First-principles data

At the RPBE//rev-vdW-DF2 level, the reaction Ir(acac)(CO)* → Ir(acac)* + CO* on Ir(211) (acac: acetylacetonate) (remark: this method puts whole depositions too far uphill) shows a reaction energy E_rxn, non-interacting separate adsorbates of -0.53 eV.

At the a collision-limit estimate on CCSD(T)//PBE0-D3(BJ) level, the gas-phase reaction MoCpH(CO)3 → MoCp(CO)3 + H (remark: not checked against measurements) shows an upper limit of log10 k∞ (k∞ in s⁻¹) at 200 °C of -15.2, an upper limit of log10 k∞ (k∞ in s⁻¹) at 300 °C of -9.7 and an upper limit of log10 k∞ (k∞ in s⁻¹) at 400 °C of -5.9.